monoclinic hafnium dioxide, complex of a tungsten-for-hafnium substitution and a zirconium-for-hafnium substitution, charge +1, spin 1/2, about C1 symmetry, nucleus: Hf with 7 O at 2.03 to 2.24 Å, 3.3 Å from the atom with the most spin | r²SCAN on HSE06 geometries | Voronoi spin population of the atom: 0.001 electrons